Computed values

derived from the study of a defect (r2SCAN, against HSE06's band edges), and from the study of self-trapping (r2SCAN, with the carrier's self-interaction removed) predicts that Sc3O4F in Cmc21 has a reaction energy for replacement of a hole by a proton of -1.79 eV.

derived from the study of a defect (r2SCAN, against HSE06's band edges), and from the study of self-trapping (r2SCAN, with the carrier's self-interaction removed) gives H in an interstitial position (Hᵢ) in β-Li₃TaO₄ in C2/c a reaction energy for replacement of a hole by a proton of -1.29 eV.

derived from the study of a defect (r2SCAN, against HSE06's band edges), and from the study of self-trapping (r2SCAN, with the carrier's self-interaction removed) gives La6 Mo1 O12 in R3̄ a reaction energy for replacement of a hole by a proton of -1.39 eV.

derived from the study of a defect (r2SCAN, against HSE06's band edges), and from the study of self-trapping (r2SCAN, with the carrier's self-interaction removed) gives Ga2 Ge2 O7 in P1̄ a reaction energy for replacement of a hole by a proton of -1.28 eV.